Calculated properties

FeCoNiAl [F-43m], neutral Al-on-Ni antisite, 32-atom cell, from the pure elements by r2SCAN => formation energy E_f 0.87 eV
ordered YGa1.5Al1.5 [No. 47], neutral Ga-on-Y antisite (Ga_Y), supercell size: 32 atoms, reference: pure elements by PBEsol => formation energy E_f 2.86 eV
MgAg5Zn [P4/mmm], neutral Zn-on-Ag antisite (11-fold site), 28-atom cell, from the pure elements by PBEsol => formation energy E_f 0.11 eV
Ti3PtSi4 [No. 6], neutral Si vacancy (V_Si) (site 3 of 4), supercell size: 32 atoms, reference: pure elements by PET-MAD-S 1.6 (machine-learned potential) => formation energy E_f 0.96 eV
Sc4Pt2AgCu [No. 166], neutral Cu-on-Ag antisite (Cu_Ag), supercell size: 32 atoms, reference: pure elements by HSE06 (remark: doubtful: it includes the strain energy of another functional's geometry) => formation energy E_f -0.14 eV
TiNb5Mo6 [Immm], neutral Ti-on-Mo antisite (next to 7 Nb and 1 Ti), 24-atom cell, from the pure elements by MACE-MPA-0 (machine-learned potential) => formation energy E_f 0.25 eV
LuScTa2O8 [No. 5], neutral interstitial Lu (Lu_i), supercell size: 24 atoms, reference: pure elements by r2SCAN => formation energy E_f 3.54 eV
ScMnAl [No. 74], neutral Mn-on-Al antisite (Mn_Al), supercell size: 36 atoms, reference: pure elements by MACE-MPA-0 (machine-learned potential) => formation energy E_f 0.63 eV
Cd2HgZn2S5 [Cm], neutral Hg-on-Zn antisite (site 2 of 2), 30-atom cell, from the pure elements by PBEsol+D3 (remark: doubtful: it includes the strain energy of another functional's geometry) => formation energy E_f 0.84 eV
La5SnGe2 [Fmmm], neutral O interstitial, 32-atom cell, from the pure elements by MACE-MPA-0 (machine-learned potential) => formation energy E_f -6.06 eV
In6NP3As2 [Cm], neutral P vacancy (site 2 of 3), 36-atom cell, from the pure elements by HSE06 (remark: doubtful: it includes the strain energy of another functional's geometry) => formation energy E_f 2.24 eV
Zr5Sb3 [P63/mcm], neutral Sb-on-Zr antisite (5-fold site), 48-atom cell, Sb-rich by LDA (remark: doubtful: it includes the strain energy of another functional's geometry) => formation energy E_f -2.08 eV
Zr2Ta2WC5 [No. 8], neutral Zr vacancy (V_Zr) (site 1 of 2), supercell size: 30 atoms, reference: pure elements by vdW-DF2 (remark: doubtful: it includes the strain energy of another functional's geometry) => formation energy E_f 3.59 eV
YPtSi [No. 62], neutral interstitial Y (Y_i), supercell size: 24 atoms, reference: pure elements by PET-OMat-S (machine-learned potential) => formation energy E_f 4.86 eV
V6PtNi [No. 200], neutral Ni-on-vanadium antisite (Ni_V), supercell size: 32 atoms, reference: pure elements by PBEsol => formation energy E_f 0.22 eV
SnPt3SSe7 [P3m1], neutral Pt vacancy (site 1 of 3), 36-atom cell, from the pure elements by HSE06+D3(BJ) (remark: doubtful: it includes the strain energy of another functional's geometry) => formation energy E_f 3.94 eV
Ti3Nb3Al10 [No. 65], neutral Ti vacancy (V_Ti) (next to 8 Al and 4 Ti), supercell size: 32 atoms, reference: pure elements by r2SCAN => formation energy E_f 1.88 eV
Cs3CdCl5 [No. 140], neutral Cs vacancy (V_Cs) (8-fold site), supercell size: 36 atoms, reference: pure elements by PBEsol => formation energy E_f 4.98 eV
zirconium monophosphide [No. 160], neutral P vacancy (V_P) (site 2 of 2), 28-atom host supercell, P-rich regime by PBEsol => formation energy E_f 3.77 eV
Mg2Ni3B [No. 166], neutral Ni-on-Mg antisite (Ni_Mg), supercell size: 24 atoms, reference: pure elements by HSE06 (remark: doubtful: it includes the strain energy of another functional's geometry) => formation energy E_f 1.09 eV
KHgC2N2I [No. 63], neutral I vacancy (V_I), supercell size: 28 atoms, reference: pure elements by r²SCAN+rVV10 => formation energy E_f 3.32 eV
NiAl4 [No. 139], neutral Ni-on-Al antisite (Ni_Al) (13-fold site), 45-atom host supercell, Al-rich regime by HSE06 (remark: doubtful: it includes the strain energy of another functional's geometry) => formation energy E_f 0.95 eV
Cd3HgTe4 [Pmm2], neutral Cd-on-Hg antisite, 32-atom cell, from the pure elements by PBEsol+D3 => formation energy E_f -0.38 eV
cesium tribromocuprate(II) [No. 20], neutral Cs vacancy (V_Cs) (18-fold site), supercell size: 40 atoms, reference: pure elements by PBEsol => formation energy E_f 4.30 eV